At the rev-vdW-DF2 level, an ordered monolayer of the phosphonic acid C11H23O3P (R-PO(OH)2 → RPO3H* + ½ H2, R = undec-10-enyl) on bare (110) surface of NiAl (remark: this kind of calculation missed its lab check) shows a packing density with the lower energy per molecule (3.46 vs. 4.33) of 4.33 molecules/nm².

At the optB88-vdW on rev-vdW-DF2 geometries level, an ordered monolayer of the phosphonic acid C12H24F3O3P (R-PO(OH)2 → RPO3H* + H*, R = 12,12,12-trifluorododecyl, H* on a surface anion) on clean (101) facet of anatase-phase TiO<sub>2</sub> (remark: this kind of calculation missed its lab check; at one density or more, protons moved, so the layer isn't quite the equation's product) shows an optimal packing density among 2.58, 3.45 and 3.88 (lowest energy per molecule) of 2.58 molecules/nm².

According to r²SCAN+rVV10 on rev-vdW-DF2 geometries, an ordered monolayer of the phosphonic acid C10H6F17O3P (R-PO(OH)2 → RPO3* + H2, R = 1H,1H,2H,2H-perfluorodecyl) on clean Pt(111) (remark: this kind of calculation missed its lab check) has an optimal packing density among 2.5, 3 and 3.75 (lowest energy per molecule) of 3.75 molecules/nm².

According to r²SCAN+rVV10 on rev-vdW-DF2 geometries, an ordered monolayer of the phosphonic acid C2H7O3P (R-PO(OH)2 → RPO3H* + H*, R = ethyl, H* on a surface anion) on bare (10-10) surface of GaN (remark: this kind of calculation missed its lab check; at one density or more, protons moved, so the layer isn't quite the equation's product) has an optimal packing density among 2.43, 3.04 and 4.06 (lowest energy per molecule) of 3.04 molecules/nm².